First-principles data

With ωB97M-V//ωB97X-D3(BJ), we obtain for gaseous V(NtBu)H3 (name: (tert-butylimido)trihydridovanadium) an E(anion//anion) − E(anion//neutral) of -0.56 eV.